DFT results

gas-phase ion-pair formation e⁻ + FeCpH(CO)2 → FeCpH(CO)⁻ + CO⁺ + e⁻ | PBE0-D3(BJ)//ωB97X-D3(BJ) (remark: not checked against measurements) | thermochemical threshold at 0 K: 14.69 eV
SiN:H (amorphous, H content 20 at.%, model Si44N62H26), reaction Si-H + HF → Si-F + H2 of one molecule with one Si-H bond, for one representative 1.47 Å bond, attacked Si with Si–H 1.47 Å and Si–N 1.72, 1.75 and 1.85 Å, leaving H bonded to 1 Si | r2SCAN+rVV10 (remark: the glass is a bond-switching model) | ZPE(TS) − ZPE(free gas) − ZPE(empty glass): -0.02 eV | zero-point vibrational energy correction to ΔE_rxn (from the separated molecule and glass, by-product taken out to the gas phase): -0.14 eV
an O vacancy near the interface of Al2O3 on Al0.25Ga0.75N(0001), 1.1 Å into the amorphous Al2O3 from interface 2, the N face, (000-1), of Al0.25Ga0.75N against Al2O3, at a site bonded to 3 Al | TASK (remark: one site in one model; a nearby site is lower; a lower state of another sort isn't counted; the defect moves or rebonds away from this site; a lower structure may be missing; the same calculation in HSE06 missed its lab check) | U_eff (q = +1): -0.06 eV
hydroxylated α-cristobalite SiO2(101) with 4.9 single silanols per nm², reaction O-SiMe2(NMe2)* + H → O-SiMe(NMe2)* + CH4 (ligand's removal by a hydrogen atom; following O-H* + SiMe2(NMe2)2 → O-SiMe2(NMe2)* + HNMe2; the grafted Si is bonded to one O of the surface), 1.63 nm² simulation cell | ωB97M-V//r2SCAN+rVV10 (remark: not checked against measurements) | ΔE_ads before reaction (negative if bound): 0.05 eV | energy change on going from the separated reactants to the separated products: -0.48 eV | reaction energy excluding product desorption (separated reactants to adsorbed products): -0.67 eV | desorption energy E_des (gaseous product): 0.19 eV